Calculated properties

crystal	space group	functional	result	measured
Zr2Si2TeSe	P4mm	DFT-PBEsol	elastic stiffness constant C33 82.33 GPa; elastic stiffness constant C44 68.13 GPa; Poisson's ratio (Hill) 0.199	-
Ta4CN3	P-6m2, no. 187	DFT-PBEsol	elastic stiffness constant C33 851.3 GPa; elastic stiffness constant C44 214.5 GPa; Poisson's ratio (Hill) 0.224; polycrystalline longitudinal sound velocity 6.628 km/s; speed of sound (shear waves, polycrystal) 3.956 km/s; Debye temperature from elastic wave velocities 590.1 K	-
Ru3CoNiAl5	P4mm, no. 99	DFT-PBEsol	elastic stiffness constant C33 338.0 GPa; elastic stiffness constant C44 125.2 GPa; Poisson's ratio (Hill) 0.265; polycrystalline longitudinal sound velocity 6.918 km/s; speed of sound (shear waves, polycrystal) 3.915 km/s; Debye temperature from elastic wave velocities 557.5 K	-
SrMgPdSi2	I-4m2, no. 119	DFT-PBEsol	elastic stiffness constant C33 159.3 GPa; elastic stiffness constant C44 58.98 GPa; Poisson's ratio (Hill) 0.245; polycrystalline longitudinal sound velocity 5.607 km/s; speed of sound (shear waves, polycrystal) 3.257 km/s; Debye temperature from elastic wave velocities 401.3 K	-
V5MoFe2	I4/mmm, no. 139	DFT-HSE06	elastic stiffness constant C33 480.1 GPa; elastic stiffness constant C44 86.00 GPa; Poisson's ratio (Hill) 0.293	-
Ta5Ni8	R-3m	DFT-PBEsol	elastic stiffness constant C33 383.7 GPa; elastic stiffness constant C44 32.21 GPa; Poisson's ratio (Hill) 0.370; polycrystalline longitudinal sound velocity 4.912 km/s; speed of sound (shear waves, polycrystal) 2.230 km/s; Debye temperature from elastic wave velocities 317.1 K	-
Ta3W3Mo	R3m, no. 160	DFT-PBEsol	elastic stiffness constant C33 365.9 GPa; elastic stiffness constant C44 103.6 GPa; Poisson's ratio (Hill) 0.341; polycrystalline longitudinal sound velocity 4.762 km/s; speed of sound (shear waves, polycrystal) 2.340 km/s; Debye temperature from elastic wave velocities 308.4 K	-
Ba3Ca3As2P4	P-62m, no. 189	DFT-PBEsol	elastic stiffness constant C33 83.90 GPa; elastic stiffness constant C44 29.41 GPa; Poisson's ratio (Hill) 0.275	-
TaB2	I41/amd, no. 141	DFT-PBEsol	elastic stiffness constant C33 653.8 GPa; elastic stiffness constant C44 223.9 GPa; Poisson's ratio (Hill) 0.224; polycrystalline longitudinal sound velocity 7.011 km/s; speed of sound (shear waves, polycrystal) 4.182 km/s; Debye temperature from elastic wave velocities 662.0 K	TaB2 (P6/mmm): Debye temperature = 545 K
TaNb4CN4	I4mm, no. 107	DFT-PBEsol	elastic stiffness constant C33 623.7 GPa; elastic stiffness constant C44 104.7 GPa; Poisson's ratio (Hill) 0.291; polycrystalline longitudinal sound velocity 7.449 km/s; speed of sound (shear waves, polycrystal) 4.044 km/s; Debye temperature from elastic wave velocities 610.8 K	-
LaYBi	P4/nmm, no. 129	DFT-HSE06	elastic stiffness constant C33 126.6 GPa; elastic stiffness constant C44 28.39 GPa; Poisson's ratio (Hill) 0.242; polycrystalline longitudinal sound velocity 3.694 km/s; speed of sound (shear waves, polycrystal) 2.155 km/s; Debye temperature from elastic wave velocities 222.9 K	-
Rb4CdP2	R-3m	DFT-PBEsol	elastic stiffness constant C33 36.84 GPa; elastic stiffness constant C44 5.04 GPa; Poisson's ratio (Hill) 0.297; polycrystalline longitudinal sound velocity 2.856 km/s; speed of sound (shear waves, polycrystal) 1.534 km/s; Debye temperature from elastic wave velocities 150.2 K	-
Ca4Ag2AuBi	R-3m, no. 166	DFT-HSE06	elastic stiffness constant C33 48.45 GPa; elastic stiffness constant C44 19.32 GPa; Poisson's ratio (Hill) 0.292; polycrystalline longitudinal sound velocity 3.189 km/s; speed of sound (shear waves, polycrystal) 1.728 km/s; Debye temperature from elastic wave velocities 191.8 K	-
BaTiPt	P4/nmm, no. 129	DFT-PBEsol	elastic stiffness constant C33 53.33 GPa; elastic stiffness constant C44 17.75 GPa; Poisson's ratio (Hill) 0.323; polycrystalline longitudinal sound velocity 3.062 km/s; speed of sound (shear waves, polycrystal) 1.566 km/s; Debye temperature from elastic wave velocities 178.4 K	-
Li3PS4	I-42m, no. 121	DFT-PBEsol	elastic stiffness constant C33 39.67 GPa; elastic stiffness constant C44 19.28 GPa; Poisson's ratio (Hill) 0.340; polycrystalline longitudinal sound velocity 5.139 km/s; speed of sound (shear waves, polycrystal) 2.533 km/s; Debye temperature from elastic wave velocities 316.6 K	-
Pb4S2SeTe	R-3m, no. 166	DFT-PBEsol	elastic stiffness constant C33 76.25 GPa; elastic stiffness constant C44 48.20 GPa; Poisson's ratio (Hill) 0.264; polycrystalline longitudinal sound velocity 3.413 km/s; speed of sound (shear waves, polycrystal) 1.932 km/s; Debye temperature from elastic wave velocities 210.3 K	-
NaBaNb2O6	P4/mmm, no. 123	HSEsol	elastic stiffness constant C33 419.2 GPa; elastic stiffness constant C44 92.28 GPa; Poisson's ratio (Hill) 0.267	-
BaCaAg2Zn2	P-3m1, no. 164	DFT-PBEsol	elastic stiffness constant C33 47.89 GPa; elastic stiffness constant C44 12.02 GPa; Poisson's ratio (Hill) 0.352; polycrystalline longitudinal sound velocity 3.201 km/s; speed of sound (shear waves, polycrystal) 1.531 km/s; Debye temperature from elastic wave velocities 176.9 K	-
9R-BaGeO3	-	DFT-r2SCAN	elastic stiffness constant C33 328.4 GPa; elastic stiffness constant C44 53.88 GPa; Poisson's ratio (Hill) 0.256; polycrystalline longitudinal sound velocity 5.886 km/s; speed of sound (shear waves, polycrystal) 3.370 km/s; Debye temperature from elastic wave velocities 472.9 K	-
IrZnIn2	P63/mmc, no. 194	DFT-PBEsol	elastic stiffness constant C33 230.3 GPa; elastic stiffness constant C44 41.07 GPa; Poisson's ratio (Hill) 0.348; polycrystalline longitudinal sound velocity 4.099 km/s; speed of sound (shear waves, polycrystal) 1.978 km/s; Debye temperature from elastic wave velocities 251.9 K	-
Sc4PdIn3	P4/mmm	DFT-PBEsol	elastic stiffness constant C33 92.74 GPa; elastic stiffness constant C44 56.92 GPa; Poisson's ratio (Hill) 0.324	-
CaIr2In7	I4/mmm, no. 139	DFT-PBEsol	elastic stiffness constant C33 100.4 GPa; elastic stiffness constant C44 30.38 GPa; Poisson's ratio (Hill) 0.325; polycrystalline longitudinal sound velocity 3.597 km/s; speed of sound (shear waves, polycrystal) 1.830 km/s; Debye temperature from elastic wave velocities 216.9 K	-
ZrHf2Se6	P-31m, no. 162	r²SCAN+D3(BJ)	elastic stiffness constant C33 38.03 GPa; elastic stiffness constant C44 11.11 GPa; Poisson's ratio (Hill) 0.215	-
γ-MoC	-	DFT-HSE06	elastic stiffness constant C33 967.2 GPa; elastic stiffness constant C44 296.2 GPa; Poisson's ratio (Hill) 0.214; polycrystalline longitudinal sound velocity 9.273 km/s; speed of sound (shear waves, polycrystal) 5.591 km/s; Debye temperature from elastic wave velocities 851.0 K	MoC (hexagonal): Poisson's ratio = 0.204; MoC (phase not stated): Debye temperature = 620 K
In2Ga5P3Sb4	R3m, no. 160	DFT-PBEsol	elastic stiffness constant C33 116.8 GPa; elastic stiffness constant C44 28.57 GPa; Poisson's ratio (Hill) 0.267; empirically predicted hardness H_V 4.860 GPa	-
W5Ge4Si6	I4mm, no. 107	DFT-PBEsol	elastic stiffness constant C33 476.8 GPa; elastic stiffness constant C44 189.3 GPa; Poisson's ratio (Hill) 0.175	-
RhAu2Zn3	P4/mmm, no. 123	DFT-r2SCAN	elastic stiffness constant C33 167.8 GPa; elastic stiffness constant C44 54.28 GPa; Poisson's ratio (Hill) 0.375; polycrystalline longitudinal sound velocity 3.948 km/s; speed of sound (shear waves, polycrystal) 1.764 km/s; Debye temperature from elastic wave velocities 241.2 K	-
Ta2AgAl3	P63/mmc, no. 194	DFT-PBEsol	elastic stiffness constant C33 339.4 GPa; elastic stiffness constant C44 99.17 GPa; Poisson's ratio (Hill) 0.241; polycrystalline longitudinal sound velocity 5.594 km/s; speed of sound (shear waves, polycrystal) 3.267 km/s; Debye temperature from elastic wave velocities 431.6 K	-
Sc4FeAl3	P4/mmm, no. 123	DFT-PBEsol	elastic stiffness constant C33 105.5 GPa; elastic stiffness constant C44 78.50 GPa; Poisson's ratio (Hill) 0.256; polycrystalline longitudinal sound velocity 6.628 km/s; speed of sound (shear waves, polycrystal) 3.796 km/s; Debye temperature from elastic wave velocities 481.9 K	-
Y4AgIn	P4/mmm, no. 123	DFT-PBEsol	elastic stiffness constant C33 77.82 GPa; elastic stiffness constant C44 47.03 GPa; Poisson's ratio (Hill) 0.284; polycrystalline longitudinal sound velocity 3.960 km/s; speed of sound (shear waves, polycrystal) 2.176 km/s; Debye temperature from elastic wave velocities 241.1 K	-
HfZn3Al3	R-3m	DFT-HSE06	elastic stiffness constant C33 150.2 GPa; elastic stiffness constant C44 41.83 GPa; highest Γ-point phonon frequency of the simulation cell 359.4 cm-1; Poisson's ratio (Hill) 0.230; polycrystalline longitudinal sound velocity 5.142 km/s; speed of sound (shear waves, polycrystal) 3.046 km/s	-
Sc2TiNbGe2	P-4m2, no. 115	DFT-PBEsol	elastic stiffness constant C33 235.6 GPa; elastic stiffness constant C44 65.34 GPa; Poisson's ratio (Hill) 0.322	-